bixbyite indium(III) oxide (Ia-3), Mg incorporated on the In sublattice, C2-symmetric In site, charge +1, no free-carrier scattering by HSE06 (partly with r2SCAN force constants) + T-matrix and Boltzmann transport (remark: the same calculation in r2SCAN missed its lab check on dopants that give free carriers; the defect's scattering is probably a little low) => defect concentration n<sub>d</sub> that lowers κ<sub>L</sub> by 10% at 300 K 7.4e+19 per cm³
amorphous InGaZnO<sub>4</sub> generated with a cooling rate of 3 K/ps, Zn atom (with a share of the trapped electrons; neighbours O at 1.97, 1.99 and 2.17 Å; nearest metal Ga at 2.66 Å; 1.49 Å from the defect) at an O vacancy (charge 0; the missing O was bonded to 1 Ga and 2 Zn; nearest metals Zn at 1.5 Å, Ga at 1.7 Å, Zn at 1.9 Å, Zn at 3.2 Å and Zn at 3.5 Å) by HSE06 on r2SCAN geometries (remark: such values missed their lab check; a learned potential made the glass) => ⁶⁷Zn quadrupolar coupling constant C_Q 13.9 MHz, η (EFG) 0.42
MoCl<sub>2</sub>* → MoCl* + Cl* on Mo(321) by harmonic transition-state theory on rev-vdW-DF2 (remark: this method missed its lab check on barriers) => base-10 logarithm of the forward reaction rate constant in s⁻¹ at 200 °C 11.2, base-10 logarithm of the forward reaction rate constant in s⁻¹ at 300 °C 11.5, base-10 logarithm of the forward reaction rate constant in s⁻¹ at 400 °C 11.7, log10 of the reverse rate coefficient in s⁻¹ per surface site at 300 °C, for unit coverages of the reacting species 8.3
polar orthorhombic (Pca21) ZrO2 with Ce on 6.25% of the cation sites, with the dopants filling adjacent cation planes in turn, normal to the polar phase's c axis, stress-free, Zr30Ce2O64 cell, single domain, axis 1 the long one and 3 along the polarization as counted from fluorite by r²SCAN (remark: not checked against measurements) => piezoelectric constant e<sub>33</sub> -1.62 C/m2, piezoelectric constant e<sub>31</sub> -1.95 C/m2, piezoelectric constant e<sub>32</sub> -1.98 C/m2, piezoelectric constant e<sub>15</sub> -0.27 C/m2, piezoelectric constant e<sub>24</sub> 0.73 C/m2
gaseous InEt2Cl⁻, doublet, anion of: chlorodiethylindium by ωB97X-D3(BJ) => zero-point energy 3.506 eV
2H-tungsten diselenide, Si incorporated on the Se sublattice by r2SCAN+rVV10 => unpaired electron number in the q = 0 state 0.0, unpaired electron number in the q = -1 state 1, unpaired electron number in the q = -2 state 0.0, m<sub>loc</sub>(Si), q = -1, PAW-sphere projection 0.22 μ_B
a single Si adatom on bare AlN(10-10) by transition-state theory on r2SCAN+rVV10 (remark: this method missed its lab check on barriers) => Γ<sub>hop</sub> per path in the second easiest direction at 25 °C 1e-20 s⁻¹, Γ<sub>hop</sub> per path in the second easiest direction at 100 °C 4.5e-14 s⁻¹, Γ<sub>hop</sub> per path in the second easiest direction at 250 °C 1.8e-06 s⁻¹, Γ<sub>hop</sub> per path in the second easiest direction at 400 °C 0.029 s⁻¹
AlMe3 adsorbed on bare tetragonal SrTiO3(001), TiO2-ended, coverage 0.83 per nm², intact by r2SCAN+rVV10 (remark: not checked against measurements; the real surface's reconstruction is left out; counts from the monomer, though the vapour can be largely dimers; at best metastable, as a reacted form is lower in r2SCAN+rVV10) => adsorption energy E<sub>ads</sub> (negative = exothermic) -2.46 eV
Cl<sub>2</sub> adsorbed on TiN(111) terminated by a complete O layer on the sites of the next N layer, coverage 1.08 per nm², intact by rev-vdW-DF2 (remark: not checked against measurements; an idealized termination; at best metastable, as a reacted form is lower in r2SCAN+rVV10) => adsorption energy E<sub>ads</sub> (negative = exothermic) -0.20 eV
substitutional Br impurity at a lattice site 3.7 Å beneath the (110) surface of Cu by r2SCAN+rVV10 on rescaled rev-vdW-DF2 geometries (remark: the same calculation in rev-vdW-DF2 missed its lab check on pure metals) => substitution energy of Br for Cu (Br referenced to gas-phase HBr minus ½ H<sub>2</sub>, Cu to solid Cu) 2.58 eV
indium phosphide (InP) (F-43m), substitutional Se solute on the P site at a coherent (111) twin boundary, a rotation twin, charge +1 by r2SCAN (VASP) => Bader charge on Se at the site closest to the fault plane -0.8 e, closest selenium–indium contact at the position nearest the plane of the fault 2.740 Å, off-center displacement of Se at the site closest to the fault plane 0.00 Å, Bader charge of Se far from the fault -0.8 e, d<sub>min</sub>(Se–In) far from the fault 2.740 Å, off-center displacement of Se far from the fault 0.00 Å
4H-silicon carbide, C vacancy, in its lowest form at each charge by HSE06 (remark: it may have changed its form; not checked against measurements) => E<sub>form</sub>(ε<sub>biax</sub> = -2%) − E<sub>form</sub>(ε<sub>biax</sub> = 0), (001) plane, q = +1, E<sub>F</sub> = E<sub>V</sub> -216 meV
Si(001)–SiO<sub>2</sub> interface model 3, model's 3 Si atoms bonded to three Si and one H in the Si in a stack by PBEsol on HSE06 geometries (remark: atoms' shifts narrowly missed their lab check; one small model of the interface; the frozen core made Si's shifts 12% too large in test molecules) => mean initial-state Si 2p binding energy shift relative to the average in the Si interior -0.28 eV, minimum Si 2p binding-energy shift in the initial-state approximation, referenced to the mean line inside the silicon -0.41 eV, maximum initial-state Si 2p core-level shift relative to the mean line inside the Si -0.08 eV
amorphous indium-zinc oxide (1:3 In:Zn), Zn atom (with a share of the trapped electrons; neighbours O at 1.96, 2.02 and 2.13 Å; nearest metal Zn at 2.54 Å; 1.44 Å from the defect) at an O vacancy (charge 0; the missing O was bonded to 1 In and 3 Zn; nearest metals Zn at 1.4 Å, Zn at 1.8 Å, In at 2.0 Å, Zn at 2.5 Å and Zn at 3.1 Å) by r²SCAN (remark: such values missed their lab check; a learned potential made the glass; the structure isn't a minimum in HSE06) => ⁶⁷Zn quadrupolar coupling constant C_Q 14.3 MHz, η (EFG) 0.78
4-layer WS<sub>2</sub> with AbA BcB AbA BaB stacking, sites lettered from the bottom, anions in capitals by rev-vdW-DF2 with spin-orbit coupling (remark: not checked against measurements) => atom-averaged electrostatic potential of layer 2 minus that of layer 1 (counting from the bottom) -50.7 mV, atom-averaged electrostatic potential of layer 3 minus that of layer 2 (counting from the bottom) 59.0 mV, atom-averaged electrostatic potential of layer 4 minus that of layer 3 (counting from the bottom) -8.3 mV
SiCl4 adsorbed on bare rutile TiO2(110), coverage 0.87 per nm², intact by RPBE-D3//r2SCAN+rVV10 (remark: not checked against measurements; depends on the slab's thickness; at best metastable, as a reacted form is lower in r2SCAN+rVV10) => adsorption energy E<sub>ads</sub> (negative = exothermic) -0.57 eV
aqueous Si(OH)<sub>2</sub>F-CH<sub>2</sub>SiH<sub>3</sub> + OH⁻ reaction (Si-C bond broken, SiC or SiCO cluster model), 3 further explicit waters, etchant at 1 mol/L, associative path by ωB97M-V/SMD//B3LYP-D4 (remark: this method missed its lab check; the change with temperature is unreliable) => activation free energy at 80 °C (largest rise from the reactants or any earlier minimum) 115.9 kJ mol⁻¹, log10 of the Eyring rate constant per bond (s⁻¹) at 80 °C and 1 M etchant -4.3
N diffusion into the stepped Ir(211) surface, 1.4 N atoms/nm², from its most stable site up to 2.15 Å deep to that 2.15 to 4.3 Å deep by RPBE + harmonic transition-state theory on rescaled rev-vdW-DF2 geometries and vibrations => log10 k (k in s⁻¹) at 200 °C -15.7, log10 k (k in s⁻¹) at 300 °C -10.7, log10 k (k in s⁻¹) at 400 °C -7.2
production of OH⁻ plus SeO<sub>2</sub>(OH) by dissociative attachment of a free electron to vapor-phase SeO<sub>2</sub>(OH)<sub>2</sub> by r2SCAN-D4//ωB97X-D3(BJ) (remark: not checked against measurements) => thermodynamic threshold energy at 0 K 0.95 eV
α-silicon nitride (P31c), Zr incorporated on the Si sublattice, on the 6c site with 4 N neighbours at a mean 1.74 Å by r2SCAN with HSE06 band edges (remark: such peaks were too low in GaN) => peak photon energy emitted if hole capture by the -1 charge state is radiative 3.98 eV
polar Pca2₁ HfO<sub>2</sub> containing Ca on 3.12% of cation sites together with compensating O-site vacancies on 1.56% of O sites, (001) film at +2% biaxial strain, one quasi-random Hf31CaO63 cell by PBEsol (remark: not checked against measurements) => calculated E<sub>g</sub> (counting any defect levels) 3.6 eV
titanium disilicide (TiSi<sub>2</sub>) (Fddd), random substitution of silicon by phosphorus, 2.9 per 100 lattice sites, or 4% of the Si sites, atoms at rest, averaged over directions by r2SCAN + Kubo-Greenwood on PBEsol geometries (remark: not checked against measurements; the extrapolation to zero broadening is over 20% unsure; may be somewhat high, as the method gives the perfect crystal a resistivity too) => residual electrical resistivity 5.1 μΩ·cm, residual resistivity per unit defect concentration 1.8 μΩ cm per % of sites
Al substituting for Si at the (011) twin boundary in MnP-type NiSi, 1.51 solute atoms per nm² by PBEsol + Landauer transport (remark: the same calculation in r2SCAN missed its lab check on pure metals' clean boundaries; the solute hardly binds there; the solute's site lies off the boundary plane; may not be converged) => increase in resistance-area product over the clean boundary 0.2 fΩ m², resistance–area product (RA) 1.98 fΩ m², average electron reflection coefficient 53.0 %, Landauer conductance per unit cross-sectional area 0.2676 ×10¹⁵ S/m²
antiparallel bilayer of PtSe2 on GaSe sliding from AbbA BaC to AbbA CbA stacking, sites lettered from the bottom, anions in capitals, strained to a common lattice by rev-vdW-DF2 (remark: not checked against measurements) => a 3.747 Å, change in the electrostatic potential offset (upper vacuum plateau minus lower) -95.0 mV, switchable P_2D (half the absolute change in vertical dipole per area) 0.421 pC/m